Computed values

Cu5FeGa4Rh2O13 [P-6m2] / r2SCAN+U / density: 6.30 g/cm³ / energy above competing phases: 44 meV/atom